DFT results

compound  system  theory  remark  result
Ir(CH2CHCH2)3* → Ir(CH2CHCH2)2(CH2CHCH)* + H* on Ir(111) already carrying 1.9 × 10¹⁴ CH2CHCH2/cm²  surface cell area 1.61 nm²  harmonic transition-state theory on RPBE//rev-vdW-DF2  any barrier to entering the layer is left out; may be too fast, as any rise to the separated fragments isn't counted  log10 of the reaction probability per collision from the gas (300 °C, if the layer doesn't block it) -16.8
surface reaction MoO2Br2_ads → MoOBr2_ads + O_ads on Mo(110) with 14.3 × 10¹⁴ cm⁻² of preadsorbed Al  surface cell area 1.12 nm²  harmonic transition-state theory on optB88-vdW//rev-vdW-DF2  the same calculation in rev-vdW-DF2 missed its lab check on clean surfaces' barriers; the barrier may be far too high, as the top wasn't joined to the reactant; no saddle, as the path falls straight to the products; may be too fast, as any rise to the separated fragments isn't counted  log10 of the reaction probability per collision from the gas (300 °C) 0.0